Calculated properties

Q: What does rev-vdW-DF2//r2SCAN+rVV10 give for the reaction BCl3(g) → BCl2* + Cl* (dissociative adsorption) at the two atoms of one dimer (bare Si and bare Si) on 2×1-reconstructed Si(001), otherwise H-terminated (slab model with a 2.36 nm² lateral cell) (remark: not checked against measurements)?
A: The reaction energy with the separated reactants as the zero of energy, to the product is -2.30 eV.

Q: What does a collision-limit estimate on ωB97M-V//PBE0-D3(BJ) give for the gas-phase reaction TaCl4(OMe) → TaCl3(OMe) + Cl (remark: not checked against measurements)?
A: The log10 of the upper-bound first-order rate constant (s⁻¹) in the high-pressure limit at 200 °C is -23.4, the log10 of the upper-bound first-order rate constant (s⁻¹) in the high-pressure limit at 300 °C is -16.3 and the log10 of the upper-bound first-order rate constant (s⁻¹) in the high-pressure limit at 400 °C is -11.3.

Task: estimate the r²SCAN result for an O atom (bonded to 4 In at 2.05 to 2.42 Å) in am-In2O3 (non-defective cell, melt-quench realization 1) (remark: such values missed their lab check; a learned potential made the glass).
Answer: oxygen-17 quadrupolar coupling C_Q 1.58 MHz and ηQ 0.86

Q: What does scalar-relativistic r2SCAN give for an isolated pair of neutral Fe and Sr atoms (lowest electronic state found, the interaction energy over the bare nuclei's repulsion) (remark: not checked against measurements)?
A: The Coulomb screening factor for atoms 0.25 Å apart is 0.178, the Coulomb screening factor for atoms 0.3 Å apart is 0.142, the Coulomb screening factor for atoms 0.35 Å apart is 0.110, the Coulomb screening factor for atoms 0.4 Å apart is 0.0863, the Coulomb screening factor for atoms 0.45 Å apart is 0.0696 and the Coulomb screening factor for atoms 0.5 Å apart is 0.0567.

Q: What does GGA-PBEsol give for a CuInP2S6-type monolayer of CuInP2Se6 (uniform polarization reversal at fixed lattice) (remark: not checked against measurements)?
A: The switching barrier is 62.8 meV per 10-atom cell.

Q: What does harmonic transition-state theory on rev-vdW-DF2 give for *SiHI2 → *SiI2 + *H over Cu(111) (remark: this method missed its lab check on barriers; only an estimate, as no saddle converged; a reactant or product has no intact minimum)?
A: The log₁₀(k_−1/s⁻¹), reverse step, per site with θ = 1 for each reacting adsorbate, T = 300 °C is 13.1.

Task: estimate the B3LYP-D4/C-PCM result for the first transition state in the aqueous cleavage of the Si-O bond of Si(OSiH3)3-OH (a cluster model of SiO2) by HF with HCl (3 further explicit waters, etchant at 1 mol/L, its parts already together, associative path; at this point: Si-F forms and H transfer).
Answer: length of the Si–O bond to the leaving group 1.671 Å, imaginary frequency magnitude 171 cm⁻¹, incipient Si–F bond length 2.087 Å and attack angle relative to the bond to the leaving group 81 degrees

Q: What does r2SCAN+rVV10 give for a loss peak (mostly the O-H stretch of OH bonded to two Al; the higher in wavenumber of 2 such) in the infrared difference spectrum (after less before, reacting groups only, field normal to the surface, 20 cm-1 line width) of the step O-H* + SiH3(NSi2H6) → O-SiH3* + disilazane on hydroxylated α-Al2O3(0001) surface with 15.3 bridging OH groups per nm² (computational cell 1.4 nm² in area) (remark: such values missed their lab check in r2SCAN+rVV10; the product may have lower forms)?
A: The harm. freq. is 3865 cm⁻¹.

Task: estimate the DD-PBE0 on HSE06 geometries result for interstitial Fe in monoclinic HfO2 (space group P21/c) (charge -1, spin 1/2, about C1 symmetry, nucleus: Hf with 7 O at 2.04 to 2.25 Å, 4.43 Å from the atom with the most spin).
Answer: spin-up minus spin-down electron count in the atom's Voronoi cell 0.005 electrons

Q: What does PBE0-D3(BJ)//ωB97X-D3(BJ) give for gas-phase SiH2Cl2 activation by Ru(CH2CHCHCH2)(CO)2 through oxidative addition to yield Ru(CH2CHCHCH2)(SiH2Cl)Cl(CO)2 (remark: the same calculation in ωB97M-V missed its lab check on transition metals' reaction enthalpies)?
A: The ΔHr(T = 298 K) is -52.9 kJ/mol.

Task: estimate the r2SCAN+rVV10 result for polar orthorhombic (Pca21) ZrO2 with Si on 6.25% of the cation sites ((111) film at 0% biaxial strain, one quasi-random Zr30Si2O64 cell).
Answer: mean Si charge state from Bader partitioning, positive for electron loss 3.30 e, mean Zr charge state from Bader partitioning, positive for electron loss 2.69 e and mean O charge state from Bader partitioning, positive for electron loss -1.36 e

Q: What does scalar-relativistic r2SCAN give for a neutral Cl atom interacting with a neutral Sc atom in vacuum (minimum-energy electronic state among those found)?
A: The relative energy E_rel of the second-lowest vs. the lowest electronic configuration found at 0.45 Å is 1 eV, the relative energy E_rel of the second-lowest vs. the lowest electronic configuration found at 0.5 Å is 0.50 eV, the relative energy E_rel of the second-lowest vs. the lowest electronic configuration found at 0.7 Å is 0.95 eV, the relative energy E_rel of the second-lowest vs. the lowest electronic configuration found at 0.8 Å is 0.53 eV, the relative energy E_rel of the second-lowest vs. the lowest electronic configuration found at 0.9 Å is 0.78 eV and the relative energy E_rel of the second-lowest vs. the lowest electronic configuration found at 1.1 Å is 0.03 eV.